| Compound | Space group | System | Functional | Remark | Result |
|---|---|---|---|---|---|
| K2NiCl5 (potassium nickel chloride) | No. 107 | - | PBEsol | - | theoretical E_gap 0.35 eV |
| intermetallic Pd3In | No. 221 | (110) biaxial strain, ε = +1.2% | PET-OMAD-S (machine-learned potential) | - | E_strained − E_unstrained 3.282 meV per atom; average in-plane normal stress (+ tensile, − compressive) 2.749 GPa |
| intermetallic Y2TaNbSn2 | No. 115 | - | PBEsol | without LO-TO splitting | highest optical phonon frequency at Γ 206 cm⁻¹ |
| intermetallic UPd2Sn3 | No. 191 | - | HISS | not the ground state | theoretical E_gap 0.00 eV |
| intermetallic ZrPt7 | No. 225 | ε_[111] = +3%, uniaxial | GFN1-xTB (tight binding) | - | E_strained − E_unstrained 1.170 meV per atom; axial stress under uniaxial loading (tensile positive) 0.923 GPa |
| intermetallic Co3Ni | No. 194 | ε_[1-100] = -0.8%, uniaxial | PBEsol | - | lattice constant a 4.878 Å; unit cell dimension c 3.975 Å; mass density 9.497 g/cm³; mean nearest-neighbour (NN) spacing 2.428 Å; minimum distance from Ni to its nearest neighbors 2.438 Å; d_max from Ni to its first coordination shell 2.459 Å |
| intermetallic IrCo3 | No. 44 | (001) biaxial strain, ε = -1.6% | HSE06 | doubtful: the cells may be in different spin or electronic states, so their differences needn't come from the stated change | density of states within about 0.2 eV of the Fermi energy 0.447 states/eV per atom; electron spin polarization in an energy window around EF -34.61 %; largest single-site spin moment (m_max) 2.087 μ_B |
| PtPd2Cu | P4/mmm | - | PBEsol | - | incompressibility 216 GPa |
| Cu2AlBS4 | No. 5 | - | r2SCAN | - | V/N 16.1 Å³ per atom |
| CaNiF6 (calcium nickel fluoride) | No. 148 | - | HSE06 | - | lattice constant a 5.187 Å; unit cell dimension c 13.99 Å; mass density 3.250 g/cm³; mean nearest-neighbour (NN) spacing 1.834 Å |
| HfZr2S3Se3 | No. 8 | - | PET-OMat-S+D3(BJ) (machine-learned potential) | - | V/N 23.1 Å³ per atom |
| V2Sn3SSe9 | No. 156 | - | PBEsol | - | density of states within about 0.4 eV of the Fermi energy 0.426 states/eV per atom; electron spin polarization in an energy window around EF 69.03 %; largest single-site spin moment (m_max) 1.392 μ_B |
| intermetallic NbRu2Al | No. 123 | - | MACE-MPA-0 (machine-learned potential) | - | incompressibility 262 GPa |
| Ge4SiC3 | No. 187 | - | r²SCAN+rVV10 | - | V/N 18.3 Å³ per atom |
| Na2LiNiH6 (sodium lithium nickel hydride) | No. 225 | under 3 GPa | AM05 | - | density of states within about 0.2 eV of the Fermi energy 0.252 states/eV per atom |
| C18H12N2Se2 | No. 2 | - | LDA | doubtful: it includes the strain energy of another functional's geometry | E_form 0.03 eV atom⁻¹ |
| Sc4CSeS2 | No. 66 | - | PBEsol | - | E_form -1.57 eV atom⁻¹ |
| ThCuSbO | P4/nmm | - | r2SCAN | - | E_form -1.93 eV atom⁻¹ |
| intermetallic RuGa2 | No. 70 | (001) biaxial strain, ε = +0.5% | PBEsol | - | E_strained − E_unstrained 0.508 meV per atom; average in-plane normal stress (+ tensile, − compressive) 1.521 GPa |
| intermetallic Y3Pd3Zn2Cd | No. 38 | - | PET-OMat-S (machine-learned potential) | - | E_form -0.75 eV atom⁻¹ |
| ordered PbSe0.5Te0.5 | - | ultrathin sheet | r2SCAN | - | harmonic mean of the directional hole effective masses 0.141 m_e |
| HfSn4S4Se6 | P3m1 | +1% biaxial strain in the (0001) plane | SevenNet-0+D3(BJ) (machine-learned potential) | - | V/N 24.0 Å³ per atom |
| CdGa4P4Se | No. 160 | - | PBEsol | - | average electron effective mass 0.10 m_e |
| GdH3 (gadolinium hydride) | No. 194 | - | r2SCAN | - | density of states within about 0.2 eV of the Fermi energy 0.022 states/eV per atom; electron spin polarization in an energy window around EF 86.99 %; largest single-site spin moment (m_max) 6.772 μ_B |
| ScCuV2O7 (scandium copper vanadium oxide) | No. 5 | - | PET-OMat-S+D3(BJ) (machine-learned potential) | without LO-TO splitting | highest optical phonon frequency at Γ 893 cm⁻¹ |
| BaSrPb2S4 | P2/m | - | PET-MAD-S 1.6 (machine-learned potential) | without LO-TO splitting | highest optical phonon frequency at Γ 249 cm⁻¹ |
| intermetallic YScAu2Pb2 | No. 156 | - | r2SCAN | - | V/N 23.9 Å³ per atom |
| intermetallic BaMgAgGa | No. 160 | ε_[0001] = +2.4%, uniaxial | r2SCAN | - | density of states within about 0.2 eV of the Fermi energy 0.609 states/eV per atom; ⟨vF⟩ 3.777 10⁵ m/s; axial stress under uniaxial loading (tensile positive) 1.255 GPa |
| intermetallic CrIr2 | No. 12 | - | r2SCAN | - | Debye temperature from elastic wave velocities 454.1 K |
| intermetallic Hf5Fe | No. 12 | - | PBEsol | - | mean first-shell distance at the Hf site 3.077 Å |
| ordered HgSe0.125Te0.875 | No. 25 | - | MACE-MPA-0 (machine-learned potential) | - | V/N 36.3 Å³ per atom |
| ordered Hf0.5Ti0.5Br3 | No. 162 | (11-20) biaxial strain, ε = +4.5% | MGGAC | doubtful: the cells may be in different spin or electronic states, so their differences needn't come from the stated change | net magnetization 0.25 μB/atom |